According to PBE0-D3(BJ)//ωB97X-D3(BJ), the entrance-channel complex of the gas-phase ScBr₃ + Al(CH₃)₃ → Sc(CH₃)Br₂ + Al(CH₃)₂Br exchange reaction (singlet) (remark: not checked against measurements) has an enthalpy at 298 K relative to the separated reactants of -84.4 kJ/mol. According to r2SCAN+rVV10, a 4-atom iron nucleus on the clean monoclinic HfO₂(1̄11) surface (lowest form found, unreacted with the surface) (remark: this method missed its lab check) has an energy per atom relative to the bulk metal of 1.87 eV, a binding energy per atom against free atoms (positive if bound) of 3.01 eV and an energy to split into adsorbed clusters of 2 and 2 atoms of 1.75 eV. At the HSE06-D3(BJ) on r2SCAN+rVV10 geometries level, one C atom on unsupported monolayer graphene containing a six-atom ring vacancy with substitutional N at its 6 edge sites (remark: barely checked against measurements) shows a binding energy (at its deepest site, against the free atom, positive if bound) of 4.03 eV. At the transition-state theory on rev-vdW-DF2//r2SCAN+rVV10 level, the reaction [C4H12NSi]* + Ru(chd)(CO)3 → [C4H12NSi]Ru(chd)(CO)2* + CO (Ru(chd)(CO)3 = tricarbonyl(1,3-cyclohexadiene)ruthenium) at a full inhibitor layer of bis(dimethylamino)dimethylsilane (bound by SiMe2(NMe2)2 + H* → SiC4H12N* + C2H7N; 2.1 per nm²), less one molecule per cell, on amorphous SiO2 with 4.1 OH per nm² (1.45 nm² cell, gas at 10 Pa) (remark: not checked against measurements; an unconfirmed saddle; one patch of a glass that a learned potential made; the reference layer relaxed to a lower form; the slab has a lower form; with estimated vibrations) shows a log10 of the rate constant of the reaction from the adsorbed state in s⁻¹ (250 °C) of -4.8. At the ωB97M-V//ωB97X-D3(BJ) level, the gas-phase dissociation Mo(O)H2⁻ → MoH2⁻ + O (remark: not checked against measurements; a ground state's spin is unsure) shows a dissociation energy at 0 K of 6.73 eV. At the r2SCAN+rVV10 level, HfO₂ (Pca2₁) doped with Ti at 6.25% of the cation sublattice ((111) film at -2% biaxial strain, one quasi-random Hf30Ti2O64 cell, single domain, axis 1 the long one and 3 along the polarization as counted from fluorite) (remark: not checked against measurements) shows an elastic constant C11 of 455 GPa, an elastic constant C22 of 430 GPa, an elastic constant C33 of 406 GPa, an elastic constant C23 of 142 GPa, an elastic constant C13 of 138 GPa and an elastic constant C12 of 185 GPa. According to r2SCAN+rVV10//rev-vdW-DF2, the CN(ads) layer on Mo₂N(001) (β phase, Mo/N-term.) (1.08 nm² cell) (remark: not checked against measurements; the surface itself rearranges; at best metastable in rev-vdW-DF2; a forced packing, past saturation) has a mean formation energy per adsorbate (14.8 per nm², against CH4(g), NH3(g) and H2(g)) of 3.43 eV. At the HSE06 ΔSCF on r2SCAN geometries level, a substitutional Ge impurity at the Hf site in hafnium zirconium oxide HfZrO₄ in Pc, No. 7 (polar orthorhombic phase, Hf and Zr in alternate (001) planes, charge 0, atom: Hf with 7 O at 2.01 to 2.30 Å, 3.7 Å from the defect) (remark: such values missed their lab check, which had only other elements; the frozen core may make Hf's shifts 10 to 20% too large) shows a core-level Hf 4f binding-energy shift (relative to the perfect crystal) of -0.29 eV. At the PBEsol ΔSCF on r2SCAN+rVV10 geometries level, a C atom (bonded to 3 H and Al, and to Ni of the surface; C-Al 2.14 Å, C-surface Ni 2.15 Å) of intact adsorbed AlMe3 on bare NiSi(010), in the setting Pnma, whose b is the shortest axis (coverage 0.89 per nm²) (remark: its lab check passed, but had no case like this; the thin slab distorts; the surface is metastable, as it has a lower form; at best metastable, as a reacted form is lower) shows a core-level C 1s binding energy (from the Fermi level, calibrated to one measured line) of 283.86 eV. At the HISS level, vacant O site near the boundary between non-crystalline Al₂O₃ and non-crystalline InGaZn₄O₇ (6.7 Å into the amorphous InGaZn4O7 from interface 2, at a site bonded to 1 Ga + 1 In + 1 Zn, Fermi level at the VBM of amorphous InGaZn4O7, against O2 molecules) (remark: one site in one model; not converged with the cell's size; a lower structure may be missing; not checked against measurements) shows a formation energy (charge +2) of -0.65 eV. At the B2GP-PLYP-D3(BJ)//ωB97X-D3(BJ) level, the gas-phase dissociative ionization e⁻ + PH2(NHtBu) → PH(NHtBu)⁺ + H + 2 e⁻ (remark: not checked against measurements) shows a thermochemical threshold energy at 0 K of 9.67 eV. According to r2SCAN, B at the grain boundary of a Σ13 (431)[1̄11] symmetric tilt bicrystal of bcc Mo (interstitial, 3.95 solute atoms per nm²) (remark: the solute changed the boundary's structure) has a shortest B-Mo distance of 2.27 Å, a shortest B-B distance of 2.73 Å, a Bader charge of the B solute of -0.88 e and an expansion normal to the boundary, relative to the clean one of 0.16 Å. At the ωB97M-V/C-PCM//B3LYP-D4 level, the aqueous-phase attack of the OH⁻ ion that cleaves the Si–N bond of Si(OH)₃-NH₂ (a cluster representing silicon nitride) (4 further explicit waters, etchant at 1 mol/L, associative path) (remark: this method missed its lab check) shows a Gibbs energy of the reactant complex relative to the separated reactants (25 °C) of -5.9 kJ/mol, a Gibbs energy of the first transition state relative to the separated reactants (Si-O forms and H transfer, 25 °C) of 41.8 kJ/mol, a Gibbs energy of the first intermediate relative to the separated reactants (adduct, 25 °C) of 11.9 kJ/mol, a Gibbs energy of the second transition state relative to the separated reactants (H transfer, 25 °C) of 35.6 kJ/mol, a Gibbs energy of the second intermediate relative to the separated reactants (adduct, 25 °C) of 3.2 kJ/mol and a Gibbs energy of the third intermediate relative to the separated reactants (adduct, 25 °C) of -4.0 kJ/mol. At the rev-vdW-DF2 on r2SCAN+rVV10 geometries level, one Nb atom on free-standing monolayer 1H-MoS2 with one Mo vacancy (remark: the same calculation in r2SCAN+rVV10 missed its lab check) shows a binding energy (at its deepest site, against the free atom, positive if bound) of 14.74 eV and an energy relative to an adatom on the pristine sheet (at its deepest site) of -11.77 eV. At the CCSD(T)//ωB97X-D3(BJ) level, gaseous SiMe2(OMe) (name: methoxodimethylsilicon) (remark: not checked against measurements) shows a vertical ionization energy of 7.22 eV, an adiabatic ionization energy of 5.99 eV, a vertical electron affinity of 0.39 eV, an adiabatic electron affinity of 1.00 eV and an anion vertical detachment energy of 1.59 eV. At the LAK level, interstitial O atom in a TaN(001)/amorphous SiO₂/TaN(001) structure with 4.0 O/nm² added (2.0 Å from the electrode's outer plane at interface 1, 8.0×10¹³ per cm²) (remark: one site in one model; includes a wider rearrangement of the stack; not checked against measurements) shows a formation energy at the electrode's Fermi level (against O2 molecules) of -3.87 eV. At the r2SCAN+rVV10 level, single Mg atom on freestanding 1T-HfSe₂ monolayer with one Se vacancy in the top Se layer (remark: this method missed its lab check) shows a binding energy (at its deepest site, against the free atom, positive if bound) of 1.69 eV, an energy relative to bulk Mg (at its deepest site) of 0.12 eV and an energy relative to an adatom on the pristine sheet (at its deepest site) of -0.39 eV. At the harmonic transition-state theory on optB88-vdW//rev-vdW-DF2 level, the reaction SiH3Cl* → SiH2Cl* + H* on Si-terminated NiSi2(111) (remark: the same calculation in rev-vdW-DF2 missed its lab check on barriers) shows a log10 of the forward rate constant in s⁻¹ (200 °C) of 6.3, a log10 of the forward rate constant in s⁻¹ (300 °C) of 7.2, a log10 of the forward rate constant in s⁻¹ (400 °C) of 7.9, a log10 of the backward rate constant in s⁻¹ (300 °C, per site at unit coverages) of 1.7 and a log10 of the reaction probability per collision from the gas (300 °C) of -4.9. At the optB88-vdW//rev-vdW-DF2 level, the reaction Ru(tmm)(CO)3* → Ru(CO)3* + tmm* on Ru(0001) precovered with 10.1 H per nm² (1.59 nm² cell, tmm: trimethylenemethane) (remark: the same calculation in rev-vdW-DF2 missed its lab check on clean surfaces' barriers; an adsorbed state may be short-lived; the search may have missed a lower arrangement of the layer; DFT didn't follow the whole path) shows an activation barrier from the adsorbed reactant of 0.53 eV. According to ωB97X-D3(BJ), gaseous Zr(NMe2)2(OH)⁺ (singlet, cation of: bis(dimethylamido)(hydroxo)zirconium) has a zero-point energy of 4.849 eV. At the LAK on r2SCAN geometries level, a Zn atom (neighbours O at 1.98, 2.03, 2.05 and 2.09 Å; H at 1.78 Å; nearest metal Zn at 2.85 Å; 1.78 Å from the defect) at interstitial H (charge 0; as H on metal; nearest metals Zn at 1.8 Å, In at 2.2 Å, In at 3.0 Å, Zn at 3.1 Å and Zn at 3.3 Å) in low-density amorphous InGaZnO₄ (5.53 g/cm³) (remark: a learned potential made the glass; the structure isn't a minimum in HSE06; the isotropic part lacks core polarization; this form is never the stable one in HSE06) shows an isotropic ⁶⁷Zn hyperfine coupling of -42.5 MHz, a principal ⁶⁷Zn hyperfine value (smallest in size) of -33.1 MHz, a principal ⁶⁷Zn hyperfine value (middle in size) of -39.7 MHz and a principal ⁶⁷Zn hyperfine value (largest in size) of -54.8 MHz. At the r2SCAN level, a substitutional C impurity at the Si site next to a substitutional Ge impurity at the Si site in beta-Si₃N₄ (charge +1, C1 symmetry, local vibrational mode: the highest of 2) shows a share of the mode's kinetic energy (on the defect's C) of 0.63, a share of the mode's kinetic energy (on an N 1.38 Å from the defect's C) of 0.18, a share of the mode's kinetic energy (on an N 1.39 Å from the defect's C) of 0.06, a share of the mode's kinetic energy (on an N 1.40 Å from the defect's C) of 0.03 and an angle of the motion from the c axis (for the defect's C) of 82 degrees. According to r2SCAN with a full core hole, an O atom (neighbours Ga at 1.85 Å (which has 4 O), Zn at 2.01 Å (4 O), Zn at 2.04 Å (3 O), Zn at 2.29 Å (4 O); 3.11 Å from the defect) at an O vacancy (charge 0; the missing O was bonded to 1 In and 2 Zn; nearest metals Zn at 1.6 Å, Zn at 1.7 Å, In at 1.9 Å, Zn at 3.0 Å and Zn at 3.0 Å) in amorphous In-Ga-Zn oxide (In:Ga:Zn = 1:3:6) (1 eV broadening, energy scale calibrated to ZnO's measured peak) (remark: not checked against measurements; a learned potential made the glass) has a peak cross-section of the O K-edge absorption (1st of 3 peaks) of 1.08 Mb, a peak cross-section of the O K-edge absorption (2nd of 3 peaks) of 1.01 Mb and a peak cross-section of the O K-edge absorption (3rd of 3 peaks) of 0.54 Mb. According to PBEsol, a cell of 16 MgO formula units in the NaCl structure with 2 Be substituting for Mg (one quasi-random cell, (111) film at -2% biaxial strain, space group P1, pseudocubic axes a ≤ b ≤ c) (remark: not checked against measurements; includes local shifts around the defects) has a mean polar displacement of Mg along a of 0.024 Å, a mean polar displacement of Mg along b of 0.024 Å, a mean polar displacement of Mg along c of 0.008 Å and an ionic polarization from formal charges of 17.1 μC/cm².